Relaxed structures from a DFT study of the aqueous equilibrium [Ca(C6H4O2)(H2O)6] ⇌ [Ca(C6H4O2)(OH)(H2O)4]⁻ + H2O + H⁺; ligand, in any protonation state: catecholate

They can include metastable forms and fragments. Learned potentials proposed many of the starting structures.

A dissolved species (6 C, 1 Ca, 15 H and 8 O atoms, charge -1, singlet), relaxed in B3LYP-D4 in a continuum of water:
30
pbc="F F F"
Ca -0.103 -1.526 0.4
O 0.167 0.662 0.678
C 0.253 1.838 0.069
C 0.398 3.034 0.804
C 0.49 4.292 0.189
C 0.438 4.383 -1.203
C 0.295 3.21 -1.962
C 0.201 1.936 -1.373
O 0.065 0.838 -2.133
H 0.437 2.953 1.895
H 0.601 5.191 0.803
H 0.507 5.353 -1.703
H 0.253 3.266 -3.055
O -1.629 -0.966 -1.431
O 2.009 -2.606 1.336
O 1.391 -1.279 -1.526
O -0.549 -3.827 -0.278
O -2.331 -1.714 1.654
O -0.055 -2.117 2.772
H 2.322 -1.105 -1.326
H -0.447 -4.567 0.341
H 0.125 -1.464 3.463
H -2.859 -2.517 1.536
H 1.347 -2.563 2.101
H -1.071 -0.171 -1.746
H 0.992 -0.383 -1.81
H 2.173 -3.546 1.17
H -1.599 -1.953 2.312
H -2.489 -0.604 -1.173
H -1.333 -4.047 -0.804

A dissolved species (6 C, 1 Ca, 13 H and 7 O atoms, charge -1, singlet), relaxed in B3LYP-D4 in a continuum of water:
27
pbc="F F F"
Ca -1.412 0.254 -0.283
O 0.409 -0.262 1.339
C 1.616 -0.301 0.744
C 2.79 -0.605 1.449
C 4.044 -0.638 0.815
C 4.13 -0.363 -0.552
C 2.967 -0.056 -1.278
C 1.698 -0.016 -0.667
O 0.586 0.271 -1.34
H 2.707 -0.818 2.52
H 4.942 -0.879 1.392
H 5.097 -0.385 -1.062
H 3.028 0.161 -2.35
O -2.516 -0.772 -2.299
O -2.852 1.656 -1.5
O -0.795 2.038 1.335
O -1.399 -2.011 0.71
O -3.735 0.602 0.689
H -2.861 0.169 -2.301
H -3.292 -1.343 -2.197
H -2.856 2.546 -1.874
H -1.342 2.262 2.103
H -0.195 1.291 1.623
H -0.613 -1.598 1.17
H -2.003 -2.306 1.407
H -3.716 1.161 -0.145
H -4.428 -0.06 0.55

A dissolved species (6 C, 1 Ca, 13 H and 7 O atoms, charge -1, singlet), relaxed in B3LYP-D4 in a continuum of water:
27
pbc="F F F"
Ca 1.519 -0.816 1.016
O 0.316 -0.478 -0.902
C -0.836 0.031 -1.307
C -1.167 0.113 -2.68
C -2.369 0.672 -3.125
C -3.293 1.172 -2.203
C -2.997 1.096 -0.835
C -1.801 0.537 -0.377
O -1.545 0.527 0.97
H -0.438 -0.273 -3.399
H -2.58 0.718 -4.198
H -4.236 1.614 -2.536
H -3.703 1.479 -0.091
O -0.477 -1.53 1.87
O 2.856 0.257 -0.832
O 2.862 -2.658 1.168
O 0.914 1.491 1.599
O 3.145 -0.818 2.933
H 2.882 -1.054 3.835
H 0.993 1.843 2.498
H 3.575 -2.996 0.611
H 3.082 1.197 -0.769
H -0.735 -1.647 2.794
H 1.957 0.224 -1.244
H 3.276 -1.688 2.433
H -0.058 1.387 1.435
H -1.143 -0.4 1.335

A dissolved species (6 C, 1 Ca, 15 H and 8 O atoms, charge -1, singlet), relaxed in B3LYP-D4 in a continuum of water:
30
pbc="F F F"
Ca -0.526 -0.381 1.236
O 1.454 -0.111 -0.115
C 1.227 0.362 -1.347
C 2.264 0.679 -2.239
C 2.002 1.165 -3.533
C 0.681 1.338 -3.949
C -0.374 1.029 -3.073
C -0.138 0.544 -1.774
O -1.124 0.256 -0.922
H 3.296 0.536 -1.901
H 2.833 1.403 -4.203
H 0.461 1.716 -4.952
H -1.413 1.165 -3.391
O -2.418 -1.732 0.152
O 1.581 -0.031 2.553
O -1.161 -1.713 3.324
O -0.473 2.193 1.675
O 0.675 -2.513 0.511
O -2.18 0.568 2.712
H -3.112 0.651 2.469
H 1.221 -1.769 0.127
H -3.328 -1.5 0.389
H 2 0.068 1.669
H -1.744 -2.477 3.202
H -1.234 1.796 2.207
H 2.021 -0.789 2.965
H 1.254 -2.967 1.141
H -2.156 -1.089 -0.558
H -1.761 -0.9 3.298
H 0.171 2.504 2.328

A dissolved species with 12 outer waters (6 C, 1 Ca, 39 H and 20 O atoms, charge -1, singlet), relaxed in B3LYP-D4 in a continuum of water:
66
pbc="F F F"
Ca 0.243 -0.121 0.55
O 2.196 0.338 -0.844
C 1.898 1.079 -1.916
C 2.875 1.756 -2.667
C 2.531 2.538 -3.783
C 1.193 2.651 -4.165
C 0.2 1.984 -3.429
C 0.521 1.202 -2.309
O -0.412 0.557 -1.591
H 3.921 1.659 -2.362
H 3.314 3.053 -4.346
H 0.913 3.255 -5.033
H -0.853 2.066 -3.716
O -1.539 -1.864 0.009
O 1.955 -0.145 2.273
O -0.746 -2.103 3.759
O 0.452 2.324 0.852
O 1.454 -2.147 -0.36
O -1.276 0.077 2.346
H -2.179 -0.138 2.067
H 2.085 -1.452 -0.66
H -2.404 -1.472 0.281
H 2.837 0.12 1.939
H -0.859 -2.809 3.09
H -0.077 2.617 1.625
H 2.087 -0.926 2.864
H 1.898 -2.756 0.268
H -1.602 -1.921 -0.972
H -0.94 -1.25 3.251
H 1.331 2.759 0.931
O 2.983 3.471 0.982
H 3.496 2.624 0.953
H 3.167 3.847 1.856
O -3.776 -0.421 0.647
H -4.629 -0.746 0.323
H -3.498 0.289 0.007
O 1.958 -4.021 1.606
H 2.34 -4.899 1.46
H 0.976 -4.14 1.575
O -2.8 3.634 0.67
H -2.386 3.286 1.5
H -3.706 3.87 0.919
O -1.641 -1.435 -2.761
H -1.15 -0.636 -2.394
H -2.547 -1.102 -2.929
O -1.467 2.561 2.783
H -1.411 1.521 2.693
H -1.483 2.778 3.726
O 4.032 0.979 0.79
H 3.381 0.719 0.039
H 4.918 0.723 0.499
O -4.107 -0.039 -2.993
H -3.785 0.589 -2.306
H -4.868 -0.482 -2.589
O -2.833 1.472 -1.065
H -2.803 2.28 -0.501
H -1.885 1.218 -1.28
O 1.98 -2.367 3.869
H 0.994 -2.272 3.931
H 2.1 -3.036 3.16
O -0.774 -3.936 1.57
H -1.357 -4.702 1.461
H -1.092 -3.254 0.922
O 0.324 -3.442 -2.553
H 0.758 -3.021 -1.777
H -0.425 -2.842 -2.744

A dissolved species with 12 outer waters (6 C, 1 Ca, 39 H and 20 O atoms, charge -1, singlet), relaxed in B3LYP-D4 in a continuum of water:
66
pbc="F F F"
Ca 0.256 -0.512 0.566
O 0.582 1.697 0.899
C 0.906 2.793 0.208
C 1.598 3.859 0.815
C 1.936 5.027 0.114
C 1.578 5.152 -1.23
C 0.886 4.106 -1.859
C 0.535 2.928 -1.177
O -0.118 1.934 -1.8
H 1.871 3.751 1.869
H 2.474 5.831 0.624
H 1.832 6.054 -1.793
H 0.596 4.192 -2.911
O -1.694 0.223 -0.684
O 2.482 -1.322 1.235
O 1.258 -0.273 -1.671
O -0.169 -2.771 -0.239
O -3.163 -1.665 1.969
O -0.525 -1.18 2.624
H 2.225 -0.13 -1.563
H -0.439 -3.342 0.508
H -0.922 -0.619 3.315
H -3.246 -2.286 1.21
H 2.513 -1.121 2.202
H -1.206 1.007 -1.101
H 0.833 0.633 -1.813
H 2.499 -2.313 1.215
H -2.191 -1.57 2.149
H -2.442 0.569 -0.148
H -0.916 -2.742 -0.874
O 2.319 -4.037 1.526
H 2.289 -4.554 0.707
H 1.388 -4.037 1.861
O -1.592 2.343 2.338
H -2.342 1.91 1.878
H -0.783 2.098 1.805
O 0.008 -1.386 -3.814
H 0.586 -1.091 -3.064
H 0.549 -1.992 -4.341
O -2.134 -2.022 -2.136
H -1.455 -1.964 -2.845
H -2.064 -1.15 -1.673
O -0.283 -3.757 2.36
H -0.441 -2.79 2.613
H -0.829 -4.299 2.947
O -3.589 -3.392 -0.198
H -3.093 -3.032 -0.966
H -3.191 -4.26 -0.031
O 1.851 -0.965 3.879
H 2.036 -1.774 4.381
H 0.943 -1.107 3.475
O 3.867 -0.023 -0.769
H 3.53 -0.519 0.014
H 4.56 -0.584 -1.147
O -1.556 0.766 4.563
H -2.485 0.626 4.796
H -1.58 1.385 3.787
O -0.228 1.452 -4.393
H -0.195 0.475 -4.356
H -0.206 1.726 -3.426
O -3.648 0.839 1.134
H -3.585 -0.099 1.469
H -4.581 0.999 0.927
O 2.296 2.284 -5.079
H 2.43 2.052 -6.009
H 1.38 1.966 -4.871
